DFT results

* AlMo5Ti (Fmm2), at 3 GPa: hybrid DFT (HSE06) mean density of states in a window of roughly ±0.2 eV centred on E_F 0.525 states/eV per atom
* Al8Au (I4/mmm): EAM (force field) volume 16.7 Å^3/atom
* YbAu2 (Fd-3m): DFT (PBEsol) (remark: without LO-TO splitting) highest phonon wavenumber at q = 0 (without LO–TO splitting) 217 cm-1
* TeZn (P6_422), at 4 GPa: hybrid DFT (HSE06) lattice parameter a 4.211 Å, c-axis length 9.552 Å, density 6.554 g cm⁻³, average nearest-neighbour interatomic distance 2.640 Å, minimum distance from Zn to its nearest neighbors 2.640 Å, longest Zn–neighbour distance in the first coordination sphere 2.640 Å [expt.: TeZn (F-43m) at ambient pressure: density = 5.51 g/cm³ (300 K)]
* Fe4IrRhSi2 (P-4m2): vdW-DF-cx mean density of states in a window of roughly ±0.2 eV centred on E_F 0.515 states/eV per atom, spin polarisation near the Fermi level -15.12 %, largest single-site spin moment (m_max) 2.747 μ_B
* HfSc3Ru6Ni2 (R3m): DFT (PBEsol) mean density of states in a window of roughly ±0.4 eV centred on E_F 0.901 states/eV per atom
* AgTi2Zr2 (Cmmm): PET-OMat-S (machine-learned potential) ΔH_f 0.00 eV/atom
* COSe (R3m), at 4 GPa: HSE06+D3 (V − V_0)/V_0 -28.73 %